Calculated properties

crystal & symmetry & case & functional & density of states within about 0.4 eV of the Fermi level [states/eV per atom] \\
\hline
Ru4Rh3 intermetallic & P6_3/m, #176 & neutral missing Ru atom (next to 5 Rh and 7 Ru), 28-atom cell & DFT (r2SCAN) & 1.021 \\